First-principles data

Within LDA, TaCoGe in F-43m, cubic is found to have a static dielectric constant κ of 29. vacancy-ordered double perovskite Cs2TiBr6 (in the Cs2ZrBr6 lattice) was studied in PBEsol, where its static dielectric constant κ equals 8. NaTlSeS2 in Cc, monoclinic was studied in r²SCAN, where its static dielectric constant κ equals 16. ZnHfO3 in R3c, rhombohedral was studied in PBEsol (remark: doubtful), where its static dielectric constant κ equals 30. ordered MgSiP0.5Sb0.5As in C2, monoclinic (+3% (001) biaxial strain, out-of-plane dimension fixed) was studied in PBEsol (remark: doubtful), where its static dielectric constant κ equals 14. LiVTe2 in P63/mmc was studied in PBEsol (remark: doubtful), where its static dielectric constant κ equals 25. Within PBEsol, SrGeF6 in R-3, rhombohedral is found to have a static dielectric constant κ of 5. Within PBEsol, CsAlTe2 in C2/c is found to have a static dielectric constant κ of 9. CsKAuP in P21/m was studied in r2SCAN+D3(BJ)-ATM (remark: doubtful), where its static dielectric constant κ equals 12. Ba2Mg2O2SeTe in P3m1, trigonal was studied in r²SCAN, where its static dielectric constant κ equals 10. Within PBEsol, ordered Cs0.5K0.5CaP in P4mm, tetragonal is found to have a static dielectric constant κ of 15. Pb2SrS3 in P-3m1 was studied in PBEsol (remark: doubtful), where its static dielectric constant κ equals 42. Cs2LiScCl6 in Fm-3m, cubic (at p = 1 GPa) was studied in r²SCAN, where its static dielectric constant κ equals 10. Within r²SCAN, LiGaS2 in I-42d, tetragonal is found to have a static dielectric constant κ of 7. ScZn2SbSO5 in P1 was studied in r²SCAN, where its static dielectric constant κ equals 18. ordered Sr0.5Ca0.5O in I41/amd, tetragonal (+3% axial strain in the [110] direction) was studied in r²SCAN, where its static dielectric constant κ equals 25. Within PBEsol, BeZn3TeS3 in Cm is found to have a static dielectric constant κ of 10. Within SOGGA, CsSnCl2Br in Cm, monoclinic (remark: doubtful) is found to have a static dielectric constant κ of 34. Within r²SCAN, ZnInAlS4 in I-4, tetragonal ((100) plane strained biaxially by +1.5%) is found to have a static dielectric constant κ of 8. Within SOGGA, CsHF in C2/m, monoclinic (at p = 4.5 GPa) is found to have a static dielectric constant κ of 6. Within PBEsol, RbKAuAs in Ama2, orthorhombic (at p = 3 GPa) (remark: doubtful) is found to have a static dielectric constant κ of 12. Within PBEsol, PbBiO2F in P21/m, monoclinic (+1.5% uniaxial deformation along [001], cell otherwise fixed) is found to have a static dielectric constant κ of 26. BeZnSe2 in Pna21, orthorhombic (at p = 6 GPa) was studied in r²SCAN, where its static dielectric constant κ equals 8. layered LiNbO2 ((10-10) plane strained biaxially by -1%) was studied in r²SCAN, where its static dielectric constant κ equals 14. Within r²SCAN, In2GaAuO6 in P-1 is found to have a static dielectric constant κ of 17. FrAgCu2Se2 in C2/m, monoclinic ((010) plane strained biaxially by -1%) was studied in r2SCAN+D3(BJ), where its static dielectric constant κ equals 7. Within PBEsol, ordered PbSbO2Br0.5Cl0.5 in Amm2, orthorhombic (+1.6% uniaxial deformation along [001], cell otherwise fixed) is found to have a static dielectric constant κ of 29. Within GAM, Ca2OPo in P4/nmm, tetragonal is found to have a static dielectric constant κ of 17. Rb2CdF2I2 in I4/mmm, tetragonal ((001) plane strained biaxially by -1.5%) was studied in r²SCAN, where its static dielectric constant κ equals 7. Measurements on unstrained Li2O (Fm-3m) find a static permittivity of 6 (at 7-15 GHz, before irradiation, microwave cavity perturbation). α-Li2O (+6.75% [001]/[110] shear strain) was studied in PBEsol, where its static dielectric constant κ equals 8. Within PBEsol, AgAsN2 in I-42d, tetragonal (remark: doubtful) is found to have a static dielectric constant κ of 14. Within r²SCAN, RbCN in Pmmn, orthorhombic is found to have a static dielectric constant κ of 4.